Simulation summary

We ran PET-OMAD-S (machine-learned potential) on In₃B₂As₅ in Imm2 and found that its wavenumber of the lowest-lying optical phonon at the Brillouin zone centre (negative if imaginary) is 42.19 cm-1. We ran r²SCAN on Hf2CoNiSi4 in Pm (on the lattice of Ti2CoNiSi4) and found that its electronic density of states near the Fermi level (within about 0.2 eV) is 0.287 states/eV per atom.